At the DFT-LDA level, magnesium aluminium oxide spinel in No. 227 (-4.5% biaxial strain in the (001) plane, other dimensions held) shows a conduction-band effective mass of 0.41 m_e.
At the DFT (PBEsol) level, ScInN2 in No. 156 shows a conduction-band effective mass of 0.20 m_e.
In experiments on unstrained ZnS (cubic, F-43m), the electron mass is 0.34 m_e. At the DFT (PBEsol) level, ZnS (zinc(II) sulfide) in No. 216 (on the lattice of ZnSe) shows a conduction-band effective mass of 0.14 m_e.
In the lab, CaO (phase not stated) shows an electron mass of 0.68 m_e (700 to 800 K, polaron, Hall mobility). According to r2SCAN meta-GGA, rock-salt CaO in Fm-3m has a conduction-band effective mass of 0.57 m_e.
According to DFT (PBEsol), MgGeN2 (magnesium germanium nitride) in No. 166 has a conduction-band effective mass of 0.39 m_e.
In the lab, unstrained SnO2 (P42/mnm) shows an electron mass of 0.3 m_e (density-of-states). At the mBJ level, rutile tin(IV) oxide in No. 136 (+2.25% biaxial strain in the (001) plane, other dimensions held) shows a conduction-band effective mass of 0.28 m_e.
According to PW91, Na3LiBr4 in Pm-3m has a conduction-band effective mass of 0.33 m_e.
According to DFT (PBEsol), Al2PAs in No. 115 has a conduction-band effective mass of 0.29 m_e.
At the DFT (PBEsol) level, Al2PSb in No. 115 (at 1 GPa) (remark: doubtful) shows a conduction-band effective mass of 0.26 m_e.
According to DFT (PBEsol), B2AsSb in No. 160 (+1.5% uniaxial strain along [0001]) has a conduction-band effective mass of 0.30 m_e.
According to DFT (PBEsol), InAlP2 in P3m1 (-3% biaxial strain in the (0001) plane) has a conduction-band effective mass of 0.36 m_e.
According to PW91, parascandolaite (potassium trifluoromagnesate) (at 3 GPa) has a conduction-band effective mass of 0.52 m_e.
Experiment gives unstrained CdTe (F-43m) an electron mass of 0.1 m_e (298 K). At the DFT (PBE) level, sphalerite-type cadmium(II) telluride (-0.5% biaxial strain in the (110) plane) shows a conduction-band effective mass of 0.06 m_e.
At the DFT (PBE) level, CaF2 in Fm-3m (-1.5% biaxial strain in the (001) plane, other dimensions held) shows a conduction-band effective mass of 0.56 m_e.
According to AM05, KN3 (potassium azide) in No. 166 has a conduction-band effective mass of 1.13 m_e.
According to DFT (PBEsol), CsInSe2 in No. 140 has a conduction-band effective mass of 0.22 m_e.